Computed values

We ran transition-state theory on ωB97M-V//r²SCAN+rVV10 on the reaction O-H* + Hf(OiPr)4 → O-Hf(OiPr)3* + iPrOH (Hf(OiPr)4 = tetraisopropoxohafnium) at a full inhibitor layer of acetic acid (bound by AcOH + OH* → C2H3O2* + H2O; 3.4 per nm²), less one molecule per cell, on amorphous SiO$_{2}$ film surface with an areal OH density of 4.1/nm² (in-plane cell area 1.45 nm², pressure of the gas 10 Pa) (remark: not checked against measurements; one patch of a glass that a learned potential made; the separated products may be too high; the slab has a lower form; with estimated vibrations) and found that its E$_{a}$,des of the gaseous product at 250 °C (Arrhenius) is 0.88 eV and its log10 k in s⁻¹ for the product desorption step at 250 °C is 9.1.